First-principles data

compound & space group & case & theory & result \\
\hline
Pt4Te3Br4 & P-1 & - & HSE06+D3 & magnetic moment 0.00 μB per atom \\
CrV15Si8O56 & P1 & - & HSE06 & calculated band gap 2.40 eV \\
Hg3In2Se3S3 & R3 & - & r²SCAN+rVV10 & density 6.33 g/cm³; energy above competing phases 64 meV/atom; cohesive energy 2.67 eV/atom \\
palladium germanide PdGe64 & R-3m & interstitial carbon & r²SCAN & binding energy of one added C atom -3.77 eV; volume that one added C atom takes up 16.5 Å³; change of the cell's net moment with one C atom added 0.00 μB \\
BS & P63/mmc & - & optB86b-vdW & density 2.60 g/cm³; energy above competing phases 9 meV/atom \\
Mg3TiO2(BO3)2 & Pmc21 & - & r²SCAN & volume 9.6 Å³ per atom \\
NaTiO(AsO4) & P21/c & (100) surface plane & HSE06, as a correction to r²SCAN+rVV10 & ionisation energy by HSE06 8.84 eV; electron affinity by HSE06 4.08 eV \\
Ni-Pd compound Ni2Pd & I4/mmm & interstitial hydrogen & r²SCAN & binding energy of one added H atom -0.13 eV; volume that one added H atom takes up 2.2 Å³ \\
Cu2MgSiTe4 & I-42m & - & DD-r²SCANH with spin-orbit coupling & excess of the least direct gap over the band gap by DD-r2SCANH 0.10 eV \\
MgBeSe2 & I-42d & - & r²SCAN & shear modulus 30 GPa; Young's modulus 78 GPa \\
LuAM (Lu4Al2O9) & - & - & HSE06 & calculated least direct gap 5.79 eV \\
ScCrTeO6 & P321 & - & r²SCAN+U & bulk modulus 183 GPa \\